tetragonal CaFeCoSi2 (space group No. 119) / DFT-r2SCAN / distance between the nearest cobalt and silicon atoms 2.27 angstrom / distance between the nearest iron and silicon atoms 2.27 angstrom / distance between the nearest calcium and silicon atoms 3.07 angstrom
trigonal YCrNpO6 (space group No. 163) / DFT-r2SCAN / distance between the nearest chromium and oxygen atoms 1.98 angstrom / distance between the nearest neptunium and oxygen atoms 2.07 angstrom / distance between the nearest yttrium and oxygen atoms 2.29 angstrom
monoclinic Ba4Co6F19 (space group No. 5) / r2SCAN+U / distance between the nearest cobalt and fluorine atoms 2.01 angstrom / distance between the nearest barium and fluorine atoms 2.65 angstrom
V5Fe4Ru (space group P4/mmm) / DFT-r2SCAN / distance between the nearest vanadium and iron atoms 2.52 angstrom / distance between the nearest vanadium and ruthenium atoms 2.59 angstrom
tetragonal Ni2RuPt (space group No. 119) / DFT-r2SCAN / distance between the nearest nickel and platinum atoms 2.58 angstrom / distance between the nearest nickel and ruthenium atoms 2.58 angstrom
rhombohedral Ni2(SO4)3 (space group No. 148) / r2SCAN+U / distance between the nearest sulfur and oxygen atoms 1.45 angstrom / distance between the nearest nickel and oxygen atoms 1.93 angstrom
trigonal LiMnGaF6 (space group No. 163) / r2SCAN+U / distance between the nearest gallium and fluorine atoms 1.89 angstrom / distance between the nearest lithium and fluorine atoms 1.99 angstrom / distance between the nearest manganese and fluorine atoms 2.14 angstrom
Cs3LaAc2Te6 (space group C2/m) / r2SCAN+rVV10 / distance between the nearest lanthanum and tellurium atoms 3.26 angstrom / distance between the nearest actinium and tellurium atoms 3.34 angstrom / distance between the nearest cesium and tellurium atoms 3.82 angstrom
orthorhombic BaSrCu2O4 (space group No. 38) / r2SCAN+U / distance between the nearest copper and oxygen atoms 1.88 angstrom / distance between the nearest strontium and oxygen atoms 2.57 angstrom / distance between the nearest barium and oxygen atoms 2.58 angstrom
BaRu2In9 (space group P6/mmm) / DFT-r2SCAN / distance between the nearest ruthenium and indium atoms 2.60 angstrom / distance between the nearest barium and indium atoms 3.86 angstrom
monoclinic Y2IrSi (space group No. 11) / DFT-r2SCAN / distance between the nearest iridium and silicon atoms 2.47 angstrom / distance between the nearest yttrium and silicon atoms 2.94 angstrom
SnO(SO4) (space group C2/c) / DFT-r2SCAN / distance between the nearest sulfur and oxygen atoms 1.47 angstrom / distance between the nearest tin and oxygen atoms 1.92 angstrom